DFT results

Crystal, Symmetry, Method, G_VRH [GPa], Young's modulus (Voigt–Reuss–Hill average) [GPa], C11 [GPa], C12 [GPa], C44 [GPa], Poisson's ratio νH in the Hill approximation
KLi2P, "Fm-3m, #225", PET-OMat-S+D3(BJ) (machine-learned potential), 12.40, 33.51, 91.03, 10.54, 4.03, 0.351